First-principles data

LAK run on antiperovskite Ca3SnO (Pm-3m) (remark: doubtful: the gap is so narrow that the bands may be crossed or inverted) finished: computed Eg^dir = 0.043 eV
r2SCAN+rVV10 run on Sr2MnSnO6 (I4/m), under biaxial strain of +2.4% in the (001) plane, other dimensions fixed finished: maximum spin magnetic moment on a single atom = 2.653 μB, E(ε) − E(0) = 16.72 meV/atom, mean in-plane stress (negative in compression) = 8.790 GPa